Simulation summary

## HfZrO4 in P-1, Re on Hf's site, an ordered alloy, with the pure elements as reservoirs
rev-vdW-DF2 with HSE06 band edges results
remark: not checked against measurements
defect formation energy with E_F halfway between the VBM and CBM: 7.43 eV
defect charge state q (E_F at midgap): 1 e

## zincblende BAs, substitutional Te on the As site, μ_i = μ_i(pure element) for every species
r²SCAN with HSE06 band edges results
remark: not checked against measurements
defect formation energy with E_F halfway between the VBM and CBM: 2.28 eV
defect charge state q (E_F at midgap): 1 e

## triclinic ordered GeSe₀.₂₅S₀.₇₅ in P-1, substitutional W on the Ge site, ordered alloy, Wyckoff position 2i, CN = 3 (S), d_avg = 2.44 Å, Δμ = 0 relative to the pure elements
r²SCAN+rVV10 with HSE06 band edges results
remark: not checked against measurements
defect formation energy with E_F halfway between the VBM and CBM: 1.81 eV
defect charge state q (E_F at midgap): 0.00 e

## rhombohedral BaTiO₃ in R3m, substitutional Ce on the Ti site, μ_i = μ_i(pure element) for every species
r²SCAN with HSE06 band edges results
remark: not checked against measurements
defect formation energy with E_F halfway between the VBM and CBM: 0.51 eV
defect charge state q (E_F at midgap): 0.00 e

## B-Nb₂O₅, substitutional C on the O site, 8f site, CN = 2 (Nb), mean bond length 1.94 Å, with elemental-phase reservoirs
hybrid DFT (HSE06) results
remark: a lower state may be missing; an unsure finite-size correction; not checked against measurements
defect formation energy with E_F halfway between the VBM and CBM: 0.24 eV

## orthorhombic Si₂CN₄ in Aea2, P in an interstitial position, μ_i = μ_i(pure element) for every species
hybrid DFT (HSE06) results
remark: a lower state may be missing; not checked against measurements
defect formation energy with E_F halfway between the VBM and CBM: 3.35 eV
defect charge state q (E_F at midgap): -1 e
charge-state +3 formation energy (E_F at the VB maximum): -0.60 eV
charge-state +1 formation energy (E_F at the VB maximum): 1.23 eV
charge-state 0 formation energy (E_F at the VB maximum): 3.51 eV
charge-state -1 formation energy (E_F at the VB maximum): 6.24 eV

## rhombohedral Bi₂Te₃, substitutional P on the Bi site, μ_i = μ_i(pure element) for every species
r²SCAN+rVV10 with HSE06 band edges results
remark: not checked against measurements
defect formation energy with E_F halfway between the VBM and CBM: 1.34 eV
defect charge state q (E_F at midgap): 0.00 e

## B1 PbSe, H in an interstitial position, μ_i = μ_i(pure element) for every species
r²SCAN+rVV10 with HSE06 band edges results
remark: not checked against measurements
defect formation energy with E_F halfway between the VBM and CBM: 1.01 eV
defect charge state q (E_F at midgap): 1 e

## rhombohedral LaAlO3 in R-3c, P on La's site, with the pure elements as reservoirs
hybrid DFT (HSE06) results
remark: a hybrid suits this metal reservoir poorly; not checked against measurements
defect formation energy with E_F halfway between the VBM and CBM: 7.44 eV
defect charge state q (E_F at midgap): 0.00 e
charge-state +2 formation energy (E_F at the VB maximum): 2.65 eV
charge-state 0 formation energy (E_F at the VB maximum): 7.44 eV

## monoclinic BiSbTe₃ in P2/m, substitutional As on the Sb site, ordered compound, μ_i set to the pure elements
r²SCAN+rVV10 with HSE06 band edges results
remark: an unsure finite-size correction; not checked against measurements
defect formation energy with E_F halfway between the VBM and CBM: 0.51 eV
defect charge state q (E_F at midgap): 0.00 e

## cubic ordered Mg₀.₂₅Zn₀.₇₅Se in P-43m, substitutional P on the Se site, ordered compound, μ_i set to the pure elements
hybrid DFT (HSE06) results
remark: not checked against measurements
defect formation energy with E_F halfway between the VBM and CBM: 2.01 eV
defect charge state q (E_F at midgap): -1 e
charge-state +1 formation energy (E_F at the VB maximum): 2.18 eV
charge-state 0 formation energy (E_F at the VB maximum): 2.59 eV
charge-state -1 formation energy (E_F at the VB maximum): 3.33 eV

## tetragonal ordered Ga₀.₅Al₀.₅Sb in P-4m2, K in an interstitial position, ordered compound, μ_i set to the pure elements
rev-vdW-DF2 with HSE06 band edges results
remark: a lower state may be missing; not checked against measurements
defect formation energy with E_F halfway between the VBM and CBM: 1.15 eV
defect charge state q (E_F at midgap): 1 e